According to LDA, PbTaO3 (Pm-3m, no. 221) (remark: without LO-TO splitting) has a top zone-centre optical mode of 593 cm^-1. At the MACE-MPA-0 (machine-learned potential) level, Co6ZnGaSn4 (P6/mmm) (remark: without LO-TO splitting) shows a top zone-centre optical mode of 239 cm^-1. At the rVV10 level, Zr2SiAsTe2 (P-4m2) (+2.25% biaxial strain in the (001) plane) (remark: without LO-TO splitting) shows a top zone-centre optical mode of 314 cm^-1. According to r2SCAN, Y6NbO12 (R-3, no. 148) (remark: without LO-TO splitting) has a top zone-centre optical mode of 734 cm^-1. According to HSE06, CsCN (Pmmn, no. 59) (remark: without LO-TO splitting) has a top zone-centre optical mode of 2194 cm^-1. According to HSE06, Y2CoPtB (P4/mmm, no. 123) (remark: without LO-TO splitting) has a top zone-centre optical mode of 709 cm^-1. According to rVV10, Sn2SSe3 (P-1, no. 2) (remark: without LO-TO splitting) has a top zone-centre optical mode of 267 cm^-1. According to PET-OMAD-S (machine-learned potential), ZrTi4VN6 (P3m1, no. 156) (remark: without LO-TO splitting) has a top zone-centre optical mode of 611 cm^-1.